Simulation summary

According to r2SCAN meta-GGA, a Ga atom (bonded to 4 O; 3.79 Å from the defect) at an O vacancy (charge 0; the missing O was bonded to 2 Ga and 1 Zn; nearest metals Zn at 1.6 Å, Ga at 1.8 Å, Ga at 1.8 Å, Zn at 3.2 Å and In at 3.4 Å) in a-InGaZnO4 (cooling rate 270 K/ps) (remark: such values missed their lab check; a learned potential made the glass) has a ⁷¹Ga QCC (C_Q) of 7.8 MHz and an asymmetry parameter of the nuclear quadrupole interaction of 0.62.